Calculated properties

Crystal; Symmetry; Functional; Result
tetragonal AgNi₉Ta₂; P4/mmm; r2SCAN; N(EF) including spin-orbit coupling 0.26 per eV per atom
monoclinic NiBSe₃; C2/m; r2SCAN+rVV10; formation energy from the elements -0.3 eV per atom
orthorhombic Pt₂PdCoO₆; Cmmm; r2SCAN+U shifted to the HSE06 gap; "static index of refraction (electronic only) 2.77; electronic dielectric constant 7.69; refractive index at 589 nm 3.02; zero-frequency electronic birefringence Δn(0) 0.122; birefringence at 589 nm 0.265; energy at which direct absorption first reaches 1 per micrometre 2.43 eV"
Ca3Au2; R-3; r2SCAN; "11 component of the elastic stiffness tensor in Voigt notation 63.0 GPa; 12 component of the elastic stiffness tensor in Voigt notation 28.7 GPa; 13 component of the elastic stiffness tensor in Voigt notation 30.1 GPa; 33 component of the elastic stiffness tensor in Voigt notation 69.9 GPa; 44 component of the elastic stiffness tensor in Voigt notation 14.3 GPa; 14 component of the elastic stiffness tensor in Voigt notation -2.4 GPa"
Ti4ZnSiN2; P-6m2; r2SCAN; "spectral width of the indefinite-permittivity range 0.00 eV; interband ε2 averaged over 800–2500 nm 44"
monoclinic Ca₃Si₂N₂; P2₁/m; r2SCAN; "Si 3p orbital occupancy per atom 2.8; silicon 3p band centre (filled states only, Fermi level at zero) -2.99 eV; N 2p orbital occupancy per atom 4.7; nitrogen 2p band centre (filled states only, Fermi level at zero) -3.37 eV"
tetragonal CsTlS₂H₂; I4/m; HSE06; "theoretical smallest direct gap 2.83 eV; theoretical band-gap energy (incl. SOC) 2.61 eV; theoretical lowest direct bandgap including spin-orbit interaction 2.61 eV"
monoclinic Sn₂Ni₅Li₅O₁₂; C2; HSE06; "largest magnitude of the magnetisation integrated over one Ni-centred atomic sphere 1.69 μB; largest magnitude of the magnetisation integrated over one O-centred atomic sphere 0.13 μB"
monoclinic Sb₃O₄Cl; P2/c; HSE06; theoretical band gap 3.9 eV
monoclinic ScBaRbSi₃O₉; P2₁/c; HSE06; "theoretical smallest direct gap 6.50 eV; theoretical band-gap energy (incl. SOC) 6.50 eV"
Sc2Mg8Ag; P4/mmm; r2SCAN; "λ at the reflectance dip 580 nm; R_min at the reflectivity dip 57 %"
tetragonal Ag₄Mg₈La; I4/mmm; r2SCAN; "principal component of the electric field gradient at the lanthanum site 4.73 ×10²¹ V/m²; η of the EFG at La 0.00; abs(CQ) for La 23.5 MHz; highest ν_NQR(La) 5.04 MHz; principal component of the electric field gradient at the silver site -4.88 ×10²¹ V/m²; η of the EFG at Ag 0.80"
hexagonal In₂Pd₃Ca; P6₃/mmc; r2SCAN; "L* 79; colour parameter a* 10; b* coordinate in CIELAB colour space 12; C*ab 16"
tetragonal Pd₉ScLa₂; P4/mmm; r2SCAN; "shear modulus μ 49.3 GPa; Young's modulus 131 GPa; lateral contraction ratio ν 0.33; mass density 10.1 g/cm^3; bulk modulus of elasticity 129 GPa; universal anisotropy index A^U 0.10"
rhombohedral CrAgSe₂; R3̄m; r2SCAN; separation of the two highest valence bands in the VBM spin channel 0.00 eV
cubic AuCuHfMg; F4̄3m; r2SCAN; "optical reflectivity R at 450 nm 37 %; optical reflectivity R at 550 nm 40 %; optical reflectivity R at 633 nm 52 %; optical reflectivity R at 650 nm 54 %"
monoclinic GdKP₄O₁₂; P2₁/c; r2SCAN; "abs(CQ) for Gd 306 MHz; highest ν_NQR(Gd) 175 MHz"
monoclinic Rb₅CsBr₆; C2/m; r2SCAN+rVV10; "ratio of bulk to shear moduli (K/G) 2.17; longitudinal elastic wave velocity (vl) 2.66 km/s; transverse wave speed cT 1.42 km/s; average sound velocity 1.59 km/s; θ_Debye 137 K; κ_min 0.26 W/(m K)"
rhombohedral In₂Ni₃Mg₂; R3̄m; r2SCAN; "ωp 4.80 eV; Fermi velocity vF (rms) 6.30 ×10⁵ m/s; resistivity–mean free path product (ρλ) 13.9 ×10⁻¹⁶ Ω m²; minimum plasma energy ħω_p 4.12 eV; maximum plasma energy ħω_p 5.11 eV; figure of merit ρλ along the optimal transport axis 12.6 ×10⁻¹⁶ Ω m²"
orthorhombic UAs₂; Pnma; r2SCAN; "nearest-neighbour spacing d(As–As) 2.61 Å; shortest U–As bond length 2.93 Å"
cubic PuAgCs₂Cl₆; Fm3̄m; HSE06; theoretical smallest direct gap 3.14 eV
triclinic In₃Zn₃Mg₅; P1; r2SCAN; "Zn 3d orbital occupancy per atom 10; zinc 3d band centre (filled states only, Fermi level at zero) -7.62 eV; In 5s orbital occupancy per atom 1.6; indium 5s band centre (filled states only, Fermi level at zero) -5.46 eV; In 5p orbital occupancy per atom 3.1; indium 5p band centre (filled states only, Fermi level at zero) -2.94 eV"
trigonal PdAg₂Rb₃Br₉; P3̄m1; r2SCAN+rVV10; "real relative permittivity (n² − k²) at 633 nm -1.4; imaginary part of the dielectric function at 633 nm 3.4"
InNb6Te8; P-6; r2SCAN; formation energy from the elements -0.5 eV per atom